LDA gives Hf at the Ti position (Hf_Ti) in Ti2GaN (titanium gallium nitride) (P63/mmc, no. 194) (1 in every 16 substituted) (remark: doubtful: it includes the strain energy of another functional's geometry) a substitution energy of 0.38 eV.